Simulation summary

* Pt4Bi3Sb5 (100) surface (space group Pm, no. 6): RPA, on RPBE's structures ΔE_ads of CO at the RPA level -0.82 eV
* Ru2PtGa3 (131) surface (space group Cmmm, no. 65), sites: 2: RPA, on RPBE's structures ΔE_ads of CO at the RPA level -1.88 eV
* Zr2Ni3Pd3 (0001) surface (space group P3m1, no. 156), sites: 2: RPA, on RPBE's structures ΔE_ads of CO at the RPA level -0.61 eV
* LuMg2Rh2 (001) surface (space group I4/mmm, no. 139), sites: 2: RPA, on RPBE's structures ΔE_ads of CO at the RPA level -0.11 eV